Computed values

| crystal | symmetry | case | theory | E$_{form}$ [eV] |
|---|---|---|---|---|
| AgSc$_6$Te$_2$ | P$\bar{6}$2m | neutral antisite Ag on the Te sublattice, relative to the pure elements, supercell of 27 atoms | MACE-MPA-0 (machine-learned potential) | 2.3 |